Simulation summary

Crystal  Symmetry  Functional  Result
tetragonal AuAlTe₂  I4̄2d  HSE06 hybrid DFT  computed energy band gap 1.16 eV
trigonal Pd₃Cu  P3̄m1  r2SCAN meta-GGA  bulk modulus B0 178 GPa
monoclinic Nb₂₀Co₃Pt₆Al  Pm  r2SCAN meta-GGA  calculated density 10.83 g/cm^3; energy above the convex hull of competing phases 35 meV atom⁻¹; cohesive energy per atom 6.42 eV atom⁻¹; electronic density of states at the Fermi level N(EF) 0.77 per eV per atom
Cd2SeS  P213  r²SCAN+rVV10  calculated density 5.77 g/cm^3; energy above the convex hull of competing phases 74 meV atom⁻¹; cohesive energy per atom 2.79 eV atom⁻¹